| compound | symmetry | system | functional | remark | result |
|---|---|---|---|---|---|
| the reaction Si2Cl6* → 2 SiCl3* on Si-terminated NbSi2(10-12) precovered with 6.5 CH3 per nm² | - | 1.53 nm² cell | harmonic transition-state theory on optB88-vdW//rev-vdW-DF2 | the same calculation in rev-vdW-DF2 missed its lab check on clean surfaces' barriers; the surface itself rearranges; the layer rearranges into a higher form than its reference, and a lower one may exist; may include a further rebuilding of the surface; may be too fast, as any rise to the separated fragments isn't counted; further bonds break past the saddle | log10 of the forward rate coefficient in s⁻¹ at 200 °C -5.7; log10 of the forward rate coefficient in s⁻¹ at 300 °C -2.6; log10 of the forward rate coefficient in s⁻¹ at 400 °C -0.3 |
| Hf-site Ga near the a-HfO$_2$/a-In$_3$GaZn$_2$O$_8$ interface | - | 1.2 Å into the amorphous HfO2 from interface 2, at a site bonded to 6 O | TASK | one site in one model; shallow levels aren't counted | most stable defect charge state with the Fermi energy at the amorphous In$_3$GaZn$_2$O$_8$ valence-band edge 1 e; stable charge state at the CBM of amorphous In$_3$GaZn$_2$O$_8$ -1 e |
| CO-precovered Ru(10$\bar{1}$5) (8.9 CO per nm²) with adsorbed CH$_3$ | - | 1.35 nm² cell | rev-vdW-DF2 | the layer rearranges into a higher form than its reference, and a lower one may exist; the search may have missed a lower arrangement of the layer | nearest-neighbour C_ads–Ru_surf distance 2.11 angstrom; nearest-neighbour H_ads–Ru_surf distance 2.01 angstrom; longest C–H bond in the adsorbed species 1.14 angstrom |
| O$_2$ at the H-terminated 4H-SiC(000$\bar{1}$) surface, one H atom per topmost C | - | coverage 1.02 per nm², intact | r2SCAN+rVV10 | the gap nearly closes, so it's sensitive to the cell and method; at best metastable, as a reacted form is lower in r2SCAN+rVV10 | adsorbate net charge from Bader analysis -0.01 e; adsorbate-induced shift of the vacuum level -0.01 eV; unsigned net spin moment of the adsorbate by Hirshfeld population analysis 1.98 μB |
| surface obtained by adding 6.1 N atoms per nm² to bare Cu(111) | - | recoil ejection of N from the surface, kick along the outward normal to the N atom, which has 4 N-Cu bonds to the surface and lies 0.16 Å below the highest atom, 0.66 nm² cell at 0 K, one trajectory after a recoil of 6.124 eV | r2SCAN molecular dynamics | - | magnetic moment from the spin density inside the N's atomic spheres at a simulation time of 86.74 fs 1.89 μB; magnetic moment from the spin density inside the N's atomic spheres at a simulation time of 109.2 fs 1.92 μB |
| amorphous multicomponent oxide with In, Ga and Zn cations in a mole ratio of 1:2:1 | - | In atom (bonded to 6 O; 3.96 Å from the defect) at interstitial H (charge +1; as a hydroxyl; nearest metals Ga at 2.5 Å, Zn at 2.5 Å, Zn at 2.6 Å, In at 2.8 Å and Ga at 3.0 Å) | LAK on r2SCAN geometries | such values missed their lab check, which had only other elements; a learned potential made the glass | ¹¹⁵In NQCC (C_Q) 182 MHz |
| bare GaP(110) | - | etch step (*P)2(*PH)GaF → the surface without it + GaF(g) (GaF leaving; once the site has reacted with 1 HF), 1.25 nm² cell | RPBE//r2SCAN+rVV10 | not checked against measurements; a spin crossing wasn't calculated; a structure isn't fully relaxed; it's only for a move to another site; its electronic state is in doubt; the saddle may be that of another motion | barrier height 2.70 eV; reverse barrier from the adsorbed products 1.27 eV |
| uncovered (100) face of Si$_{0.5}$Ge$_{0.5}$, reconstructed into asymmetric dimers with primitive (2×2) periodicity | - | N atom (in N2, which has no bond to the surface; bonded to N; one of 2 alike) of reacted N2O (split into N2 (with no bond to the surface) and O (on Si)), coverage 0.82 per nm² | HSE06 ΔSCF on r2SCAN+rVV10 geometries | one random arrangement of the alloy; other products may be lower; less sure, as electrons probably drifted into a level that the hole pulls down; a charge-transfer final state, so the main line may lie higher | N 1s binding energy (referenced to the vacuum level of the adsorbate-free surface, calibrated to one measured line) 406.40 eV |
| amorphous In-Ga oxide (In:Ga = 2:1) | - | In atom (bonded to 6 O; 3.35 Å from the defect) at an O vacancy (charge 0; the missing O was bonded to 3 In; nearest metals In at 1.7 Å, In at 2.0 Å, In at 2.2 Å, In at 3.2 Å and In at 3.3 Å) | r²SCAN | not checked against measurements; a learned potential made the glass; with the core hole its sign may differ | initial-state In 1s core-level binding energy shift relative to the In average in the defect-free film 0.39 eV; initial-state indium 1s core-electron binding energy minus that of the same atom without the defect 0.14 eV |
| bixbyite In$_2$O$_3$ | - | rhodium dopant on an indium site, charge +1, spin 1/2, on the In site with 6 O at a mean 2.18 Å, about Ci symmetry, nucleus: O with 1 Rh at 2.00 Å and 3 In at 2.21 to 2.28 Å, 2.0 Å from the atom with the most spin, mean of 2 alike | HSE06 | - | Fermi contact hyperfine coupling a$_{iso}$ of ¹⁷O -2.00 MHz; ¹⁷O dipolar hyperfine coupling T (A∥ = a$_{iso}$ + 2T) -6.99 MHz; ¹⁷O quadrupole coupling constant -4.54 MHz; EFG asymmetry parameter η 0.64; Voronoi atomic spin population ρ 0.034 electrons; p contribution to the site's PAW-sphere spin magnetisation 0.022 electrons |
| bulk solid NiCl$_2$ | R-3m | etch reaction NiCl2(s) + Hacnac(g) → NiCl(acnac)(g) + HCl(g) (acnac = 4-iminopent-2-en-2-olate) | ωB97M-V//r2SCAN+rVV10 | only r2SCAN+rVV10 has a lab check's verdict; another spin state is close in energy | ΔE$_{rxn}$ per atom removed (overall reaction) 2.24 eV |
| MFM capacitor of tetragonal (P4mm) PbZr$_{0.5}$Ti$_{0.5}$O$_3$ (001) with its TiN(001) top and bottom electrodes shorted | - | 17 cation planes thick, ending in PbO, ordered alloy, rock-salt TiN strained to fit the film, abrupt single-domain model, planes counted from the interface that the polarization points away from | r2SCAN+rVV10 | not checked against measurements; the electrode is strained by up to 5.5% | DOS at the Fermi level in cation layer 1 0.099 per eV per cation; DOS at the Fermi level in cation layer 2 0.13 per eV per cation; DOS at the Fermi level in cation layer 3 0.0041 per eV per cation; DOS at the Fermi level in cation layer 4 0.0053 per eV per cation; DOS at the Fermi level in cation layer 5 0.00023 per eV per cation; DOS at the Fermi level in cation layer 6 0.00018 per eV per cation |
| a-In-Zn-O (cation ratio In:Zn = 1:2) | - | Zn atom (bonded to 5 O; to 4 O without the defect; 3.90 Å from the defect) at an O vacancy (charge +2; the missing O was bonded to 2 In and 2 Zn; nearest metals In at 2.4 Å, Zn at 2.5 Å, Zn at 2.7 Å, In at 2.8 Å and Zn at 2.9 Å) | LAK on r2SCAN geometries | such values missed their lab check; a learned potential made the glass; includes a lasting rearrangement of the glass; the sign means little, as η is near 1 | electric quadrupole interaction constant C_Q(⁶⁷Zn) -13.7 MHz |
| Ge-alloyed SrZrO$_3$ perovskite with 1 Ge on the Zr sublattice per 8 formula units | - | stress-free, space group P-1, pseudocubic axes a ≤ b ≤ c | LDA | not checked against measurements | a 4.018 angstrom; lattice parameter b 4.021 angstrom; c-axis lattice constant 4.025 angstrom; volume per formula unit 65.03 Å³; mean bridging-anion bond angle between neighbouring octahedra 157.0 deg; largest cell-angle deviation Δθ$_{max}$ from 90° 0.2 deg |
| ZrCl$_4$ on AlN(10$\bar{1}$0) with full NH$_2$ coverage of the top Al atoms and full H coverage of the top N atoms (one per atom) | - | coverage 1.08 per nm², intact | ωB97M-V//r2SCAN+rVV10 | not checked against measurements | ΔE$_{ads}$ (negative means binding) -2.32 eV |
| HfS$_2$, P-3m1 phase, with 1.04% of S replaced by Cl (3.1 × 10^20 cm^-3) | - | bulk layered crystal, periodic array of neutral dopants, at the undoped r2SCAN+rVV10 lattice, no spin-orbit coupling | LAK on r2SCAN+rVV10 geometries | not checked against measurements | band velocity at the Fermi surface normalized to the undoped band's (corrected for the dopant array's band folding) 0.97; unfolded spectral weight at the Fermi level 77 %; contribution of chlorine orbitals to the band on the Fermi surface (FS) 0.2 %; host band weight on the substitution site before doping (at the Fermi surface) 0.2 % |